First-principles data

| Formula | Space group | Case | Theory | Work function [eV] | observed |
|---|---|---|---|---|---|
| zinc aluminum silicide ZnAl2Si | P4/mmm | (311) facet | r²SCAN+rVV10 | 4.27 | - |
| Cu-Ag-Zn compound CuAgZn2 | P4/mmm | (110) facet | r²SCAN | 4.65 | - |
| Rb-Ag-Al compound RbAg3Al2 | Cmcm | (100) facet | r²SCAN | 2.19 | - |
| copper telluride Cu2Te3 | Pmma | (010) facet | r²SCAN | 4.94 | - |
| strontium indium nitride Sr7In3N2 | Cmmm | (041) facet | r²SCAN | 2.45 | - |
| nickel cobalt sulfide NiCoS4 | P21/c | (001) facet | r²SCAN | 4.85 | - |
| Y2GeP | C2/m | (20-1) surface | r²SCAN | 3.14 | - |
| FeCo3 | Fm-3m | (331) surface | r²SCAN | 4.52 | - |
| LaAu2Al3 | C2/m | (11-3) surface | r²SCAN | 3.95 | - |
| Ba-Ag-Zn compound Ba6Ag2Zn | Fmmm | (010) facet | r²SCAN | 2.76 | - |
| magnesium hafnium nitride MgHf5N6 | C2/m | (131) facet | r²SCAN | 1.94 | - |
| Cr-Rh compound Cr8Rh | I4/mmm | (301) facet | r²SCAN | 4.66 | - |
| chromium metal | Im-3m | (310) facet | r²SCAN | 3.72 | Cr (Im-3m): work function = 4.44 eV (photoelectric) |
| ω-Al7Cu2Ir | - | (103) facet | r²SCAN | 4.25 | - |
| Fe-Be compound Fe2Be | I4/mcm | (332) facet | r²SCAN | 4.44 | - |
| Ho2Mo2C3 | C2/m | (31-1) surface | r²SCAN | 3.54 | - |